Simulation summary

La6Ac2O10NF (space group P2/m) by r²SCAN => calculated electronic band gap 2.67 eV
LaCeTiO5 (space group P2_1/m) by HSE06 => calculated electronic band gap 2.28 eV
CuAlF6 (space group C2/m) by HSE06 => calculated electronic band gap 3.37 eV
FeTaSb7(BF4)7F36 (space group Pm) by HSE06 => calculated electronic band gap 5.13 eV